Computed values

According to r2SCAN meta-GGA, Ca3Ga2N4 (C2/m, #12) (calculated at 600 K) has a third- to second-order force ratio F3/F2 in percent at classical thermal displacements of 24, a percentage contribution of four-phonon processes to the scattering of heat-carrying phonons of 8 and a wave-like tunneling share of κL in percent of 10.

According to r²SCAN+rVV10, Cu(OH)F (P21/c, #14) (calculated at 300 K) has a third- to second-order force ratio F3/F2 in percent at classical thermal displacements of 22, a percentage contribution of four-phonon processes to the scattering of heat-carrying phonons of 11 and a wave-like tunneling share of κL in percent of 4.

According to r2SCAN meta-GGA, Gd3AlVS7 (P63, #173) (calculated at 300 K) has a third- to second-order force ratio F3/F2 in percent at classical thermal displacements of 17, a percentage contribution of four-phonon processes to the scattering of heat-carrying phonons of 5 and a wave-like tunneling share of κL in percent of 9.

At the r²SCAN+rVV10 level, Sr2ZnAs2 (Ibam, #72) (calculated at 300 K) shows a third- to second-order force ratio F3/F2 in percent at classical thermal displacements of 20, a percentage contribution of four-phonon processes to the scattering of heat-carrying phonons of 7 and a wave-like tunneling share of κL in percent of 8.